First-principles data

SrYCoO$_4$(100) surface [I4mm], d$_{slab}$ = 3.7 Å
functional: r2SCAN+rVV10
CBM depth below vacuum: 2.6 eV

HAlSe2 [Pnma], neutral H vacancy, 32-atom cell
functional: GGA-PBEsol
mean radial displacement of the defect's first coordination shell (positive outward): 0.017 angstrom
maximum host-atom displacement: 0.240 angstrom

InGaZnO4 [R3m]
functional: PBE+D3
computed bandgap: 1.2 eV
experimental value: InGaZnO4 (R-3m): band gap = 3.5 eV (single crystal)

Ga$_2$Al$_3$As$_2$Sb$_3$ [Cm]
functional: PW91
conduction-band effective mass: 0.05 m_e